Computed values

Formula; Space group; Case; Functional; Remark; Surface energy [J/m^2]
PdBi (20-21) surface; P63/mmc; -; DFT-r2SCAN; -; 0.7
NaSbBr4 (13-1) surface; C2/c; -; r2SCAN+rVV10; perhaps lowered by a distortion; 0.2
CaSn3O4 (10-10) surface; P-62c; -; DFT-r2SCAN; perhaps lowered by a distortion; 0.7
CaCr4C4 (310) surface; I4/m; -; r2SCAN+rVV10; -; 2.2
CuGaTeS (110) surface; I212121; -; DFT-r2SCAN; -; 0.4
Sb2AsTe (10-17) surface; R-3m; -; r2SCAN+rVV10; perhaps lowered by a distortion; 0.3
CaAg5In (110) surface; Pnma; -; DFT-r2SCAN; -; 0.8
V2WMo (221) surface; Fm-3m; -; DFT-r2SCAN; -; 3.2
defect chalcopyrite zinc indium telluride (101) surface; -; -; DFT-r2SCAN; -; 0.3
Cu2In2Te3S (101) surface; C2; -; r2SCAN+rVV10; -; 0.5
V6CoPd; Pm-3; (110) surface; DFT-r2SCAN; -; 2.8
SrLaNi8B2 (11-21) surface; P6/mmm; treated as non-magnetic; DFT-PBEsol; -; 2.0